We ran r²SCAN on an In atom (bonded to 5 O; 3.66 Å from the defect) at an O vacancy holding one H (charge +1; as H on metal; the missing O was bonded to 3 In and 1 Zn; nearest metals In at 2.3 Å, In at 2.4 Å, In at 2.4 Å, Zn at 2.7 Å and In at 2.9 Å) in amorphous In-Zn-O with In:Zn = 2:1 (remark: such values missed their lab check, which had only other elements; a learned potential made the glass; the structure isn't a minimum in HSE06; includes a lasting rearrangement of the glass; the sign means little, as η is near 1) and found that its ¹¹⁵In C_Q is 97 MHz and its quadrupolar asymmetry is 0.91.